{"compound": "BaLaTe2", "space_group": "R-3m", "system": "(11-20) slab, 7.0 Å thin film", "method": "DFT (PBEsol)", "surface energy per unit area [J/m²]": 0.7}
{"compound": "Mg5PtY", "space_group": "Cmcm", "system": "substitutional Zn impurity at the Pt site (ZnPt), on 1 of 6 sublattice sites", "method": "r2SCAN meta-GGA", "unit cell dimension a [Å]": 4.297, "b-axis length [Å]": 10.12, "length of lattice vector c [Å]": 14.25, "mean dopant-site bond length (CN = 9) [Å]": 2.881, "relative change in volume per atom [%]": 0.449}
{"compound": "L12 Pb3U", "system": "(111) slab, 10.9 Å thin film", "method": "r2SCAN meta-GGA", "remark": "not the ground state", "largest single-site spin moment (m_max) [μB]": 2.733}
{"compound": "L10 NiFe", "space_group": "P4/mmm", "system": "Pd substituting for Fe, 12.5% Pd", "method": "DFT (PBEsol)", "density of states within about 0.4 eV of the Fermi energy [states/eV per atom]": 0.847, "spin polarization near the Fermi level [%]": -40.75, "total spin moment per cell [μB]": 23.9, "largest single-site spin moment (m_max) [μB]": 2.689}